First-principles data

Crystal	Symmetry	Functional	Remark	Result
monoclinic ordered In0.5Al1.5NAs	Cm	MACE-MPA-0 (machine-learned potential)	-	cell volume per atom 17.4 Å³/atom
orthorhombic Na2PbBr4	Cmmm	rev-vdW-DF2	doubtful	harmonic average of the effective mass of holes over crystal directions 1.304 m0